Relaxed structures from a DFT study of the reaction O-H* + VO(OiPr)3 → O-VO(OiPr)2* + iPrOH (first ligand exchange) on hydroxylated monoclinic HfO2(-111), with 2.3 terminal OH and 2.3 bridging OH per nm²

They can include metastable forms and reference structures, such as a clean host or a free molecule. Learned potentials proposed many of the starting structures, and made any amorphous part.

A slab (C6H25Hf36O81V), relaxed in r2SCAN+rVV10 with the first 45 atoms held:
149
Lattice="11.8704 0 0 -4.9449 11.0328 0 0 0 27.5" pbc="T T F"
H 5.751 0.775 6.004
H 0.148 4.439 6
H 6.411 8.122 6.001
O 6.536 0.742 6.556
O 0.933 4.409 6.553
O 7.196 8.091 6.554
H 7.313 2.317 6.789
H 1.708 5.995 6.787
H -3.897 9.674 6.787
O 7.827 3.063 7.194
O 2.221 6.74 7.193
O -3.384 10.418 7.194
O 10.59 0.437 7.717
O 4.985 4.115 7.717
O -0.62 7.793 7.717
O 4.18 0.523 7.891
O -1.425 4.201 7.891
O 4.84 7.878 7.891
O 1.743 1.992 8.309
Hf 9.5 2.307 8.263
O 8.008 5.67 8.308
Hf 3.895 5.984 8.263
O 2.403 9.348 8.307
Hf -1.71 9.662 8.263
Hf 6.26 0.164 8.485
O 8.253 0.694 8.528
Hf 3.756 2.563 8.468
Hf 0.655 3.841 8.484
O 2.648 4.372 8.528
Hf -1.849 6.241 8.467
Hf 6.92 7.519 8.484
O -2.957 8.05 8.527
Hf 4.416 9.918 8.467
Hf 0.508 0.409 8.787
Hf 6.774 4.087 8.787
Hf 1.168 7.764 8.787
O 5.817 2.115 9.188
O 0.213 5.793 9.187
O 6.478 9.47 9.187
O -0.555 2.245 9.378
O 5.71 5.923 9.378
O 0.105 9.6 9.378
O 8.502 3.201 9.728
O 2.897 6.879 9.728
O -2.708 10.556 9.728
O 3.7 2.767 10.43
O -1.908 6.453 10.437
O 4.364 10.12 10.436
O 6.611 0.144 10.79
O 1.006 3.83 10.785
O 7.285 7.511 10.803
O 0.208 0.291 10.943
O 6.472 3.979 10.937
O 0.863 7.662 10.947
Hf 5.494 1.975 11.289
Hf -0.124 5.664 11.31
Hf 6.154 9.33 11.292
Hf -0.269 2.278 11.532
Hf 6 5.961 11.542
O 4.222 0.415 11.606
O -1.387 4.084 11.601
O 4.885 7.772 11.604
Hf 0.387 9.639 11.595
O 9.626 1.671 11.672
Hf 8.51 3.484 11.748
O 4.023 5.366 11.675
Hf 2.901 7.181 11.749
O -1.589 9.035 11.704
Hf -2.685 10.855 11.75
Hf 8.358 0.114 11.984
Hf 2.756 3.808 11.966
Hf -2.822 7.449 12.016
O 1.774 1.798 12.338
O 8.035 5.463 12.359
O 2.427 9.157 12.357
O 7.225 1.94 12.502
O 1.629 5.639 12.5
O -3.969 9.306 12.541
O 4.557 3.007 12.836
O -1.069 6.642 12.874
O 5.214 10.34 12.854
O -0.274 2.548 13.557
O 5.992 6.24 13.574
O 0.372 9.925 13.625
O 8.798 3.48 13.893
O 3.212 7.202 13.91
O -2.388 10.911 13.939
O 2.424 3.691 14.048
O -3.178 7.322 14.135
O 3.099 11.028 14.082
Hf 1.472 1.702 14.48
Hf 7.739 5.338 14.49
Hf 2.103 9.044 14.504
Hf -3.626 9.317 14.72
O 5.599 1.424 14.823
Hf 7.596 1.922 14.807
Hf 4.501 3.252 14.787
O 0 5.057 14.801
Hf 1.99 5.613 14.79
O 6.279 8.757 14.812
Hf 5.148 10.566 14.813
Hf -1.111 6.837 14.917
O 0.247 0.103 14.986
Hf -1.267 3.44 15.03
O 6.515 3.78 14.995
Hf 4.999 7.154 15.033
O 0.911 7.44 14.981
Hf -0.615 10.908 15.183
O -1.548 8.935 15.348
O 9.686 1.56 15.414
O 4.071 5.266 15.408
O 3.246 1.759 15.515
O 9.498 5.231 15.541
O 3.927 9.017 15.56
O 0.425 2.707 16.091
O 6.681 6.362 16.112
O 1.158 10.064 16.093
H 0.954 3.46 16.47
H 1.682 10.775 16.533
H 7.202 7.055 16.555
O 1.764 4.967 16.721
O 7.398 1.357 16.755
O -3.692 8.809 16.78
O -1.222 7.199 17.123
H 8.229 1.321 17.237
H 2.584 4.915 17.219
O -1.387 10.597 17.247
V -2.087 8.836 17.397
H -0.479 5.358 17.524
H 4.079 2.393 17.677
H 1.741 1.499 17.802
H 5.462 1.298 17.919
H 8.949 5.385 18.07
C -0.916 6.171 18.113
C 4.488 1.6 18.305
C 3.514 0.445 18.425
H 1.004 7.053 18.488
C 2.09 0.905 18.647
H 1.419 0.057 18.787
C -2.175 5.692 18.804
O -2.192 8.808 18.986
C 0.149 6.686 19.056
H 4.645 2.016 19.303
H -1.116 10.837 19.252
H -1.934 4.832 19.433
H -2.594 6.473 19.438
H 2.046 1.525 19.545
H 0.489 5.871 19.698
H -0.244 7.486 19.685

A slab (C6H25Hf36O81V), relaxed in r2SCAN+rVV10 with the first 45 atoms held:
149
Lattice="11.8704 0 0 -4.9449 11.0328 0 0 0 27.5" pbc="T T F"
H 5.751 0.775 6.004
H 0.148 4.439 6
H 6.411 8.122 6.001
O 6.536 0.742 6.556
O 0.933 4.409 6.553
O 7.196 8.091 6.554
H 7.313 2.317 6.789
H 1.708 5.995 6.787
H -3.897 9.674 6.787
O 7.827 3.063 7.194
O 2.221 6.74 7.193
O -3.384 10.418 7.194
O 10.59 0.437 7.717
O 4.985 4.115 7.717
O -0.62 7.793 7.717
O 4.18 0.523 7.891
O -1.425 4.201 7.891
O 4.84 7.878 7.891
O 1.743 1.992 8.309
Hf 9.5 2.307 8.263
O 8.008 5.67 8.308
Hf 3.895 5.984 8.263
O 2.403 9.348 8.307
Hf -1.71 9.662 8.263
Hf 6.26 0.164 8.485
O 8.253 0.694 8.528
Hf 3.756 2.563 8.468
Hf 0.655 3.841 8.484
O 2.648 4.372 8.528
Hf -1.849 6.241 8.467
Hf 6.92 7.519 8.484
O -2.957 8.05 8.527
Hf 4.416 9.918 8.467
Hf 0.508 0.409 8.787
Hf 6.774 4.087 8.787
Hf 1.168 7.764 8.787
O 5.817 2.116 9.188
O 0.213 5.793 9.187
O 6.478 9.47 9.187
O -0.556 2.245 9.378
O 5.71 5.923 9.378
O 0.104 9.6 9.378
O 8.502 3.201 9.728
O 2.897 6.879 9.728
O -2.708 10.556 9.728
O 3.697 2.765 10.43
O -1.909 6.451 10.438
O 4.366 10.12 10.435
O 6.611 0.144 10.789
O 1.004 3.83 10.785
O 7.285 7.51 10.804
O 0.209 0.293 10.943
O 6.471 3.979 10.936
O 0.862 7.66 10.946
Hf 5.493 1.976 11.289
Hf -0.125 5.664 11.312
Hf 6.154 9.33 11.293
Hf -0.268 2.278 11.537
Hf 5.999 5.96 11.542
O 4.223 0.415 11.609
O -1.386 4.084 11.605
O 4.885 7.771 11.605
Hf 0.388 9.636 11.586
O 9.627 1.67 11.674
Hf 8.511 3.483 11.748
O 4.022 5.366 11.673
Hf 2.902 7.178 11.749
O -1.59 9.035 11.701
Hf -2.686 10.858 11.748
Hf 8.358 0.114 11.983
Hf 2.753 3.807 11.968
Hf -2.822 7.449 12.016
O 1.771 1.801 12.342
O 8.034 5.46 12.358
O 2.433 9.156 12.351
O 7.226 1.942 12.5
O 1.627 5.637 12.503
O -3.968 9.309 12.537
O 4.552 3.011 12.832
O -1.071 6.641 12.878
O 5.214 10.34 12.855
O -0.276 2.546 13.567
O 5.989 6.235 13.574
O 0.375 9.905 13.613
O 8.798 3.481 13.897
O 3.21 7.199 13.91
O -2.388 10.922 13.936
O 2.422 3.688 14.053
O -3.19 7.316 14.132
O 3.1 11.027 14.081
Hf 1.477 1.706 14.492
Hf 7.739 5.337 14.49
Hf 2.11 9.04 14.499
Hf -3.625 9.319 14.713
O 5.594 1.419 14.783
Hf 7.589 1.923 14.807
Hf 4.496 3.25 14.786
O -0.003 5.055 14.81
Hf 1.985 5.612 14.796
O 6.279 8.756 14.813
Hf 5.149 10.567 14.815
Hf -1.117 6.842 14.92
O 0.245 0.106 14.98
Hf -1.269 3.437 15.038
O 6.51 3.779 14.995
Hf 4.998 7.153 15.032
O 0.91 7.44 14.991
Hf -0.607 10.893 15.15
O -1.563 8.927 15.319
O 9.668 1.559 15.43
O 4.068 5.266 15.41
O 3.255 1.761 15.541
O 9.496 5.234 15.55
O 3.929 9.014 15.559
O 0.423 2.699 16.104
O 6.679 6.361 16.114
O 1.176 10.075 16.073
H 0.951 3.451 16.486
H 1.68 10.81 16.502
H 7.199 7.052 16.558
O 1.761 4.973 16.729
O 7.323 1.379 16.758
O -3.689 8.854 16.778
O -1.241 7.228 17.143
H 2.585 4.917 17.221
O -1.299 10.559 17.208
H 8.129 1.351 17.28
V -2.097 8.863 17.423
H -0.466 5.399 17.539
H 4.515 1.3 17.682
H 2.072 1.488 18.033
H 8.966 5.385 18.094
C -0.913 6.205 18.129
C 3.984 0.514 18.231
H 0.995 7.117 18.493
C 2.71 1.08 18.818
C -2.162 5.707 18.826
H 0.839 10.489 18.759
O -2.257 8.838 19.005
C 0.148 6.737 19.067
C -0.015 10.954 19.253
H 2.166 0.303 19.357
H 2.953 1.879 19.521
H -1.906 4.855 19.459
H -2.593 6.485 19.457
H 0.505 5.929 19.709
H -0.255 7.532 19.696
H 5.302 0.721 19.897
H -0.522 10.214 19.872

A slab (C6H25Hf36O81V), relaxed in r2SCAN+rVV10 with the first 45 atoms held:
149
Lattice="11.8704 0 0 -4.9449 11.0328 0 0 0 27.5" pbc="T T F"
H 5.751 0.775 6.004
H 0.148 4.439 6
H 6.411 8.122 6.001
O 6.536 0.742 6.556
O 0.933 4.409 6.553
O 7.196 8.091 6.554
H 7.313 2.317 6.789
H 1.708 5.995 6.787
H -3.897 9.674 6.787
O 7.827 3.063 7.194
O 2.221 6.74 7.193
O -3.384 10.418 7.194
O 10.59 0.437 7.717
O 4.985 4.115 7.717
O -0.62 7.793 7.717
O 4.18 0.523 7.891
O -1.425 4.201 7.891
O 4.84 7.878 7.891
O 1.743 1.992 8.309
Hf 9.5 2.307 8.263
O 8.008 5.67 8.308
Hf 3.895 5.984 8.263
O 2.403 9.348 8.307
Hf -1.71 9.662 8.263
Hf 6.26 0.164 8.485
O 8.253 0.694 8.528
Hf 3.756 2.563 8.468
Hf 0.655 3.841 8.484
O 2.648 4.372 8.528
Hf -1.849 6.241 8.467
Hf 6.92 7.519 8.484
O -2.957 8.05 8.527
Hf 4.416 9.918 8.467
Hf 0.508 0.409 8.787
Hf 6.774 4.087 8.787
Hf 1.168 7.764 8.787
O 5.817 2.115 9.188
O 0.213 5.793 9.187
O 6.478 9.47 9.187
O -0.555 2.245 9.378
O 5.71 5.923 9.378
O 0.105 9.6 9.378
O 8.502 3.201 9.728
O 2.897 6.879 9.728
O -2.708 10.556 9.728
O 3.698 2.765 10.43
O -1.908 6.451 10.439
O 4.366 10.121 10.435
O 6.611 0.144 10.789
O 1.004 3.83 10.785
O 7.285 7.51 10.804
O 0.208 0.293 10.943
O 6.47 3.979 10.937
O 0.862 7.66 10.946
Hf 5.493 1.976 11.289
Hf -0.125 5.664 11.312
Hf 6.154 9.33 11.293
Hf -0.268 2.278 11.537
Hf 5.999 5.96 11.542
O 4.223 0.415 11.61
O -1.386 4.084 11.606
O 4.885 7.771 11.606
Hf 0.388 9.636 11.587
O 9.627 1.671 11.674
Hf 8.511 3.483 11.749
O 4.022 5.366 11.673
Hf 2.902 7.178 11.749
O -1.59 9.035 11.701
Hf -2.686 10.859 11.748
Hf 8.358 0.114 11.984
Hf 2.754 3.807 11.967
Hf -2.822 7.449 12.016
O 1.771 1.801 12.341
O 8.034 5.46 12.358
O 2.433 9.156 12.352
O 7.226 1.941 12.5
O 1.627 5.637 12.503
O -3.968 9.309 12.538
O 4.553 3.011 12.832
O -1.071 6.642 12.878
O 5.214 10.339 12.855
O -0.276 2.545 13.567
O 5.99 6.235 13.575
O 0.375 9.904 13.613
O 8.798 3.481 13.898
O 3.21 7.199 13.91
O -2.388 10.922 13.936
O 2.422 3.688 14.053
O -3.19 7.316 14.132
O 3.099 11.027 14.082
Hf 1.477 1.706 14.492
Hf 7.739 5.337 14.49
Hf 2.11 9.039 14.499
Hf -3.625 9.319 14.713
O 5.593 1.419 14.784
Hf 7.588 1.923 14.807
Hf 4.496 3.251 14.786
O -0.003 5.055 14.809
Hf 1.985 5.612 14.796
O 6.279 8.756 14.812
Hf 5.148 10.567 14.815
Hf -1.117 6.842 14.92
O 0.245 0.105 14.98
Hf -1.27 3.437 15.039
O 6.51 3.779 14.995
Hf 4.998 7.152 15.032
O 0.91 7.44 14.991
Hf -0.608 10.892 15.151
O -1.564 8.927 15.319
O 9.668 1.559 15.431
O 4.067 5.266 15.41
O 3.255 1.76 15.542
O 9.496 5.234 15.55
O 3.929 9.014 15.56
O 0.424 2.699 16.104
O 6.679 6.361 16.115
O 1.175 10.075 16.074
H 0.951 3.451 16.486
H 1.68 10.81 16.503
H 7.2 7.053 16.557
O 1.761 4.973 16.729
O 7.323 1.379 16.759
O -3.689 8.853 16.778
O -1.24 7.229 17.143
H 2.586 4.916 17.22
O -1.301 10.558 17.208
H 8.13 1.35 17.28
V -2.097 8.862 17.422
H -0.456 5.403 17.538
H 4.506 1.302 17.685
H 2.063 1.482 18.03
H 8.976 5.381 18.097
C -0.906 6.207 18.13
C 3.976 0.514 18.233
H 0.997 7.131 18.49
C 2.699 1.075 18.817
C -2.151 5.705 18.828
H 0.833 10.493 18.766
O -2.258 8.836 19.005
C 0.155 6.745 19.065
C -0.023 10.957 19.258
H 2.155 0.294 19.351
H 2.936 1.873 19.523
H -1.891 4.853 19.46
H -2.583 6.481 19.461
H 0.519 5.938 19.704
H -0.252 7.536 19.697
H 5.291 0.725 19.901
H -0.529 10.217 19.876
